{"formula": "galena (PbS)", "experiment": "band gap 0.4 eV (galena)", "xc": "GW (G₀W₀@PBE)", "calculated band gap [eV]": 0.61}
{"formula": "InGa2P3", "sg": "P3m1", "case": "+0.5% biaxial strain in the (0001) plane", "xc": "GGA-PBEsol", "calculated band gap [eV]": 0.91}
{"formula": "trigonal Ta2W4CN5", "sg": "P3m1", "xc": "revPBE", "calculated band gap [eV]": 0.00}
{"formula": "hexagonal ZnSe", "case": "-0.5% [0001] uniaxial strain", "experiment": "unstrained ZnSe (wurtzite, P63mc): band gap 2.8 eV", "xc": "PBE+D3", "calculated band gap [eV]": 1.47}
{"formula": "orthorhombic Pb3SSe2", "sg": "Immm", "xc": "PBE0", "calculated band gap [eV]": 1.29}
{"formula": "monoclinic CrPdOSe", "sg": "Pm", "case": "+1.6% [001] uniaxial strain", "xc": "WC", "calculated band gap [eV]": 0.00}
{"formula": "trigonal W4S5Se3", "sg": "P3m1", "xc": "PBE+D3(BJ)", "calculated band gap [eV]": 0.69}
{"formula": "tetragonal RbAgO", "sg": "P4/nmm", "case": "using the RbKO cell parameters", "xc": "PBE0@PBE", "calculated band gap [eV]": 2.20}
{"formula": "trigonal Ba3ZrTi2O9", "sg": "P-3m1", "xc": "HSE", "calculated band gap [eV]": 3.66}
{"formula": "tetragonal Th2N2Se", "sg": "I4/mmm", "xc": "GGA-PBEsol", "calculated band gap [eV]": 1.74}
{"formula": "cubic Nb6SiAs", "sg": "Pm-3", "case": "using the V6SiAs cell parameters", "xc": "WC", "calculated band gap [eV]": 0.00}
{"formula": "WNb", "sg": "Cmmm", "case": "on the lattice of WMo", "xc": "r²SCAN", "calculated band gap [eV]": 0.00}